{"formula": "barium yttrium gold telluride BaYAuTe3", "sg": "#11", "case": "with the lattice vectors of BaScAuTe3", "xc": "HSE06", "calculated electronic band gap [eV]": 0.65}
{"formula": "TiTaGe", "sg": "I4/mmm", "xc": "HSE12+SOC", "calculated electronic band gap [eV]": 0.00}
{"formula": "Hf3ZrO8", "sg": "P1", "xc": "r2SCAN", "ε(0)": 22.6}
{"formula": "Ti-Co compound Ti2Co", "sg": "#139", "xc": "HISS", "softest optical mode frequency at q = 0 (negative if unstable) [cm^-1]": 238.1}
{"formula": "Co2P2SeS", "sg": "#4", "xc": "r2SCAN", "avg. distance from S to its 4 NNs [Å]": 2.278, "avg. distance from Se to its 4 NNs [Å]": 2.330}
{"formula": "Ga2AlP2Sb", "sg": "#156", "case": "pressurized to 6 GPa", "xc": "r2SCAN", "unit-cell parameter a [Å]": 3.925, "lattice parameter c [Å]": 9.646, "density ρ [g/cm3]": 4.519, "mean nearest-neighbour distance [Å]": 2.356, "shortest Ga–X distance (X in the first shell) [Å]": 2.307, "largest Ga–ligand distance in the first coordination shell [Å]": 2.576}
{"formula": "cesium rubidium potassium iodide Cs2RbKI4", "sg": "#65", "xc": "HSE06", "conduction-band effective mass [m_0]": 0.36}
{"formula": "magnesium zinc sulfide MgZn2S3", "sg": "#156", "xc": "HSE06", "calculated electronic band gap [eV]": 3.56}
{"formula": "HfAsSb", "sg": "#129", "xc": "r2SCAN", "volume [Å³/atom]": 22.1}
{"formula": "magnesium zinc selenide Mg2Zn3Se5", "sg": "#160", "xc": "r2SCAN", "E_f [eV/atom]": -1.08}
{"formula": "NaFeS3", "sg": "R-3", "xc": "PBEsol", "G_Hill [GPa]": 10.35, "E_Hill [GPa]": 28.60, "elastic stiffness constant C11 [GPa]": 88.27, "elastic stiffness constant C12 [GPa]": 65.34, "elastic stiffness constant C13 [GPa]": 20.83, "elastic stiffness constant C33 [GPa]": 36.88}
{"formula": "zirconium tin nitride ZrSn2N4", "sg": "#160", "xc": "r2SCAN", "conduction-band effective mass [m_0]": 0.18}
{"formula": "barium tantalum nitride BaTaN2", "sg": "#166", "xc": "HISS", "volume [Å³/atom]": 14.2}
{"formula": "yttrium aluminum oxide Y3AlO", "sg": "#221", "xc": "MACE-MPA-0 (machine-learned potential)", "volume [Å³/atom]": 21.6}
{"formula": "Ba-Sr-Ca-Pd compound BaSr2CaPd", "sg": "#123", "xc": "MACE-MPA-0 (machine-learned potential)", "remark": "without LO-TO splitting", "ω_max(Γ) [cm^-1]": 170}
{"formula": "MgLa2SiO6", "sg": "I4/m", "xc": "r2SCAN", "orientationally averaged effective hole mass (harmonic average) [m_0]": 1.519}